Q: What does HSE give for GaSrBS4 (space group P4/nbm, No. 125)?
A: The calculated smallest direct gap is 3.659 eV, the Hill-averaged shear modulus G_H is 21.78 GPa, the Hill-averaged Young's modulus is 55.26 GPa, the c11 is 59.06 GPa, the c12 is 24.59 GPa and the c13 is 18.38 GPa.

Task: estimate the HSE result for Al5PBi2Sb2 (space group Imm2).
Answer: calculated smallest direct gap 1.090 eV

Task: estimate the GGA-PBEsol result for Cd3HgS3Te (space group Pmm2) (remark: doubtful: the gap is so narrow that the bands may be crossed or inverted).
Answer: calculated smallest direct gap 0.044 eV

Q: What does DD-r2SCANH give for Sr4Po3S (space group Pm-3m, No. 221)?
A: The calculated smallest direct gap is 3.023 eV.

Q: What does GW (G₀W₀@PBE) give for Zn7CdS7Se (space group P3m1, No. 156)?
A: The calculated smallest direct gap is 1.771 eV.

Q: What does LC-ωPBE give for CuNa2RbO2 (space group I4/mmm, No. 139) (at the lattice parameters of CsNa2CuO2)?
A: The calculated smallest direct gap is 9.034 eV.

Q: What does DFT-LDA give for MoW3S3Se5 (space group P3m1, No. 156) (+2% (0001) biaxial strain, out-of-plane dimension fixed)?
A: The calculated smallest direct gap is 0.656 eV.

Q: What does HSE give for In2Ga3P4Sb (space group R3m) (+1.6% biaxial strain in the (0001) plane)?
A: The calculated smallest direct gap is 0.330 eV, the strain-induced change in total energy is 5.795 meV per atom and the half-trace of the in-plane stress tensor (compression negative) is 2.346 GPa.